Relaxed structures from a DFT study of interstitial H in Sc2O3 (Ia-3)

They can include metastable forms, forms that only their symmetry keeps from distorting, and reference structures, such as a clean host or a free molecule. Many lattices were held, and may come from another functional. Learned potentials proposed many of the starting structures, and made any amorphous part.

A supercell with the defect (1 H, 48 O and 32 Sc atoms, charge -1), relaxed in r2SCAN:
81
Lattice="0 9.8337 0 0 0 -9.8337 -9.8337 0 0" pbc="T T T"
Sc -2.456 2.113 -9.833
Sc -7.383 2.803 -9.831
Sc -4.93 4.908 -9.801
Sc -2.46 7.006 -9.812
O -6.303 1.282 -8.903
O -3.532 3.611 -8.874
O -8.435 6.206 -8.91
O -1.387 8.54 -8.887
O -8.902 3.529 -8.551
O -5.855 8.438 -8.551
O -0.939 1.383 -8.542
O -3.988 6.306 -8.526
O -8.541 8.895 -8.451
O -3.627 0.924 -8.434
O -6.215 3.956 -8.422
O -1.283 5.852 -8.447
Sc -4.911 2.456 -7.714
Sc -9.832 7.378 -7.721
Sc -7.03 0.002 -7.383
Sc -7.714 4.923 -7.378
Sc -2.808 4.906 -7.376
Sc -2.109 9.807 -7.352
Sc -9.831 2.45 -7.03
Sc -4.917 7.378 -7.025
O -8.551 0.931 -6.304
O -1.275 3.965 -6.322
O -6.185 5.863 -6.293
O -3.633 8.888 -6.281
O -5.879 1.412 -6.216
O -3.97 3.541 -6.186
O -8.872 6.303 -6.223
O -0.941 8.431 -6.198
O -1.395 1.283 -5.855
O -8.423 3.619 -5.877
O -3.501 6.212 -5.928
O -6.32 8.558 -5.869
Sc -4.926 0.033 -4.93
Sc -7.378 2.12 -4.911
Sc -2.455 2.809 -4.918
Sc -9.801 4.904 -4.926
Sc -7.375 7.026 -4.928
Sc -0.023 9.816 -4.918
Sc -4.823 5.011 -4.823
Sc -2.55 7.663 -4.799
O -1.249 6.225 -4.059
O -3.529 1.308 -3.989
O -6.291 3.648 -3.971
O -8.447 8.551 -3.982
O -8.909 1.399 -3.627
O -0.946 3.552 -3.634
O -5.927 6.333 -3.622
O -4.061 8.585 -3.608
O -6.224 0.96 -3.532
O -3.622 3.906 -3.5
O -8.526 5.845 -3.527
H -3.496 6.338 -3.496
O -1.317 8.88 -3.504
Sc -4.928 2.458 -2.808
Sc -9.812 7.373 -2.828
Sc -7.721 0.001 -2.456
Sc -2.829 0.022 -2.461
Sc -7.025 4.916 -2.456
Sc -2.171 5.034 -2.549
Sc -4.8 7.285 -2.171
Sc -0.027 2.482 -2.109
O -1.294 0.947 -1.389
O -8.55 3.979 -1.395
O -6.198 8.894 -1.403
O -3.982 1.387 -1.283
O -5.87 3.512 -1.276
O -0.954 6.33 -1.316
O -8.886 8.445 -1.294
O -3.608 5.774 -1.249
O -3.505 8.518 -0.953
O -8.452 1.292 -0.938
O -1.401 3.636 -0.94
O -6.282 6.2 -0.946
Sc -0.017 4.916 -0.023
Sc -7.352 7.725 -0.027
Sc -4.918 9.811 -0.017
Sc -0.005 9.829 -0.005

A supercell with the defect (1 H, 48 O and 32 Sc atoms, charge -1), relaxed in HSE06:
81
Lattice="0 9.8337 0 0 0 -9.8337 -9.8337 0 0" pbc="T T T"
Sc -2.456 2.113 -9.833
Sc -7.382 2.803 -9.832
Sc -4.929 4.909 -9.802
Sc -2.46 7.006 -9.813
O -6.303 1.283 -8.898
O -3.534 3.609 -8.87
O -8.437 6.206 -8.907
O -1.386 8.539 -8.884
O -8.898 3.531 -8.551
O -0.941 1.381 -8.541
O -1.284 5.854 -8.45
O -3.985 6.303 -8.525
O -5.858 8.441 -8.549
O -8.541 8.892 -8.453
O -3.627 0.927 -8.437
O -6.215 3.954 -8.425
Sc -4.911 2.457 -7.712
Sc -9.833 7.377 -7.721
Sc -7.031 0.002 -7.382
Sc -7.712 4.923 -7.377
Sc -2.807 4.906 -7.375
Sc -2.11 9.807 -7.352
Sc -9.832 2.451 -7.031
Sc -4.917 7.378 -7.026
O -8.551 0.936 -6.303
O -1.276 3.962 -6.319
O -6.186 5.868 -6.291
O -3.634 8.884 -6.281
O -5.88 1.409 -6.215
O -3.966 3.542 -6.186
O -8.87 6.3 -6.225
O -0.941 8.436 -6.2
O -1.393 1.285 -5.858
O -8.425 3.619 -5.88
O -3.504 6.211 -5.928
O -6.319 8.558 -5.872
Sc -4.925 0.032 -4.929
Sc -7.377 2.121 -4.911
Sc -2.456 2.808 -4.917
Sc -9.802 4.905 -4.925
Sc -7.375 7.026 -4.927
Sc -0.022 9.817 -4.918
Sc -4.825 5.009 -4.824
Sc -2.547 7.659 -4.801
O -1.247 6.224 -4.056
O -3.53 1.309 -3.985
O -6.291 3.648 -3.966
O -8.45 8.55 -3.98
O -8.907 1.397 -3.627
O -0.95 3.552 -3.634
O -5.928 6.33 -3.623
O -4.055 8.587 -3.61
O -6.225 0.964 -3.534
O -3.623 3.906 -3.504
O -8.525 5.849 -3.53
H -3.495 6.339 -3.495
O -1.318 8.877 -3.507
Sc -4.927 2.459 -2.807
Sc -9.813 7.373 -2.828
Sc -7.721 0.001 -2.456
Sc -2.828 0.02 -2.46
Sc -7.026 4.917 -2.456
Sc -2.174 5.033 -2.547
Sc -4.801 7.287 -2.174
Sc -0.026 2.481 -2.11
O -1.295 0.95 -1.386
O -8.549 3.976 -1.393
O -6.2 8.893 -1.397
O -3.98 1.383 -1.284
O -5.871 3.515 -1.276
O -0.957 6.327 -1.318
O -8.884 8.447 -1.295
O -3.609 5.779 -1.247
O -3.506 8.516 -0.957
O -8.453 1.293 -0.942
O -1.398 3.634 -0.941
O -6.281 6.2 -0.95
Sc -0.016 4.916 -0.022
Sc -7.352 7.724 -0.027
Sc -4.918 9.812 -0.016
Sc -0.005 9.829 -0.005

A supercell with the defect (1 H, 48 O and 32 Sc atoms, charge -1), relaxed in PBEsol:
81
Lattice="0 9.8337 0 0 0 -9.8337 -9.8337 0 0" pbc="T T T"
Sc -2.456 2.106 -9.831
Sc -7.383 2.809 -9.83
Sc -4.93 4.909 -9.802
Sc -2.459 7.001 -9.813
O -6.301 1.284 -8.9
O -3.534 3.61 -8.873
O -8.437 6.208 -8.907
O -1.385 8.54 -8.886
O -8.9 3.533 -8.55
O -0.939 1.38 -8.54
O -1.284 5.853 -8.45
O -3.986 6.303 -8.528
O -5.856 8.442 -8.55
O -8.54 8.895 -8.454
O -3.626 0.927 -8.437
O -6.215 3.955 -8.425
Sc -4.91 2.456 -7.718
Sc -9.831 7.378 -7.728
Sc -7.025 0.003 -7.383
Sc -7.718 4.924 -7.377
Sc -2.814 4.905 -7.376
Sc -2.102 9.807 -7.352
Sc -9.83 2.451 -7.025
Sc -4.919 7.378 -7.021
O -8.55 0.934 -6.301
O -1.275 3.963 -6.317
O -6.185 5.868 -6.289
O -3.632 8.886 -6.28
O -5.879 1.409 -6.215
O -3.966 3.544 -6.185
O -8.873 6.3 -6.223
O -0.938 8.437 -6.201
O -1.392 1.284 -5.856
O -8.425 3.619 -5.879
O -3.503 6.214 -5.932
O -6.317 8.558 -5.871
Sc -4.925 0.032 -4.93
Sc -7.377 2.116 -4.91
Sc -2.456 2.812 -4.919
Sc -9.802 4.904 -4.925
Sc -7.376 7.02 -4.929
Sc -0.022 9.817 -4.918
Sc -4.814 5.02 -4.814
Sc -2.552 7.669 -4.801
O -1.254 6.226 -4.054
O -3.531 1.306 -3.986
O -6.289 3.649 -3.966
O -8.45 8.55 -3.98
O -8.907 1.397 -3.626
O -0.948 3.554 -3.632
O -5.932 6.331 -3.62
O -4.054 8.579 -3.608
O -6.223 0.961 -3.534
O -3.62 3.902 -3.503
O -8.528 5.847 -3.531
H -3.515 6.319 -3.515
O -1.317 8.878 -3.508
Sc -4.929 2.458 -2.814
Sc -9.813 7.374 -2.832
Sc -2.164 5.033 -2.552
Sc -7.728 0.002 -2.456
Sc -2.832 0.021 -2.459
Sc -7.021 4.915 -2.456
Sc -4.801 7.282 -2.164
Sc -0.027 2.482 -2.102
O -1.294 0.948 -1.385
O -8.55 3.977 -1.391
O -6.201 8.896 -1.397
O -3.98 1.384 -1.284
O -5.871 3.516 -1.275
O -3.608 5.78 -1.254
O -0.956 6.326 -1.317
O -8.886 8.449 -1.294
O -3.508 8.516 -0.956
O -8.454 1.294 -0.939
O -1.397 3.633 -0.938
O -6.28 6.202 -0.948
Sc -0.017 4.915 -0.022
Sc -7.352 7.732 -0.027
Sc -4.918 9.812 -0.017
Sc -0.004 9.83 -0.004

A supercell with the defect (1 H, 48 O and 32 Sc atoms, charge -1), relaxed in RPBE:
81
Lattice="0 9.8337 0 0 0 -9.8337 -9.8337 0 0" pbc="T T T"
Sc -7.384 2.803 -9.83
Sc -4.933 4.908 -9.798
Sc -2.46 7.005 -9.811
O -6.311 1.278 -8.906
O -3.524 3.613 -8.875
O -8.427 6.202 -8.914
O -1.397 8.544 -8.889
O -8.906 3.522 -8.556
O -5.853 8.431 -8.554
O -0.936 1.391 -8.547
O -3.992 6.313 -8.531
O -3.631 0.92 -8.427
O -6.211 3.956 -8.413
O -1.279 5.848 -8.44
O -8.546 8.898 -8.443
Sc -4.909 2.456 -7.712
Sc 0 7.378 -7.721
Sc -7.031 0.003 -7.384
Sc -7.711 4.925 -7.378
Sc -2.807 4.904 -7.376
Sc -2.109 9.807 -7.352
Sc -9.83 2.45 -7.031
Sc -4.919 7.379 -7.025
O -8.556 0.928 -6.312
O -1.271 3.967 -6.329
O -6.179 5.859 -6.297
O -3.638 8.893 -6.29
O -5.878 1.421 -6.211
O -3.975 3.537 -6.179
O -8.875 6.31 -6.221
O -0.941 8.421 -6.192
O -1.403 1.28 -5.853
O -8.413 3.623 -5.878
O -3.488 6.212 -5.93
O -6.329 8.563 -5.867
Sc -4.926 0.035 -4.933
Sc -7.378 2.122 -4.909
Sc -2.455 2.809 -4.919
Sc -9.798 4.901 -4.926
Sc -7.376 7.026 -4.93
Sc -0.024 9.817 -4.918
Sc -4.812 5.022 -4.812
Sc -2.551 7.667 -4.799
O -1.256 6.223 -4.065
O -3.521 1.303 -3.992
O -6.297 3.655 -3.974
O -8.44 8.555 -3.985
O -8.914 1.407 -3.631
O -0.941 3.544 -3.639
O -5.93 6.346 -3.622
O -4.065 8.578 -3.611
O -6.221 0.958 -3.524
O -3.621 3.904 -3.488
O -8.531 5.842 -3.52
H -3.508 6.326 -3.508
O -1.313 8.884 -3.496
Sc -4.93 2.458 -2.807
Sc -9.811 7.374 -2.829
Sc -2.167 5.035 -2.551
Sc -7.721 0 -2.456
Sc -2.829 0.023 -2.46
Sc -7.025 4.915 -2.455
Sc -4.799 7.283 -2.167
Sc -0.027 2.481 -2.109
O -1.29 0.945 -1.397
O -8.554 3.981 -1.403
O -6.192 8.892 -1.412
O -3.985 1.394 -1.279
O -5.867 3.505 -1.271
O -3.611 5.769 -1.256
O -0.95 6.338 -1.313
O -8.889 8.437 -1.29
O -8.443 1.287 -0.936
O -1.412 3.642 -0.942
O -6.29 6.195 -0.941
O -3.495 8.521 -0.95
Sc -2.456 2.113 0
Sc -0.017 4.916 -0.024
Sc -7.352 7.725 -0.027
Sc -4.917 9.81 -0.017
Sc -0.005 9.829 -0.005
